With OFR2, we obtain for VAu₇ (I4/mmm) a magnetic moment per atom of 0.3 μB/atom.
Calculations on CsUAgSe₃ (Cmcm) with hybrid DFT (HSE06) yield a magnetic moment per atom of 0.3 μB/atom.
Calculations on Mn₄Fe₄Co (I4/mmm) with DFT (r2SCAN) yield a magnetic moment per atom of 1.9 μB/atom.
With DFT (PBEsol), we obtain for Co₂NiIn₃ (P4/mmm) a magnetic moment per atom of 0.2 μB/atom.
With HSEsol, we obtain for ScVTa₂O₈ (P2) (+3% biaxial strain in the (001) plane) a magnetic moment per atom of 0.2 μB/atom.
With AM05, we obtain for Fe2NiZnN (P4/mmm) a magnetic moment per atom of 0.8 μB/atom.
With hybrid DFT (HSE06), we obtain for UGeSe (I4/mmm) (+0.5% uniaxial strain along [001]) a magnetic moment per atom of 0.7 μB/atom.
Calculations on NiAgPd₂Au₂ (P3m1) with WC yield a magnetic moment per atom of 0.1 μB/atom.
Calculations on Cu₆CoNi (P-6m2) with DFT-LDA yield a magnetic moment per atom of 0.2 μB/atom.
Calculations on Ni₇Ge (Fm-3m) with LAK yield a magnetic moment per atom of 0.5 μB/atom.
Calculations on Co2Ni3 (C2/m) with DFT (r2SCAN) yield a magnetic moment per atom of 1.2 μB/atom.
Calculations on Mn₂Cu₃ (I4/mmm) (on the lattice of Mn2Au3) with BEEF-vdW yield a magnetic moment per atom of 1.7 μB/atom.